Formula	Symmetry	Theory	Result
triclinic Ga24NbB7N32	P1	HSE	calculated electronic band gap Eg with SOC included 1.52 eV; mass density 5.66 g cm⁻³; energy relative to competing phases 242 meV/atom
SrLa12Sn2MoO24	P-1	HSE	calculated electronic band gap 1.57 eV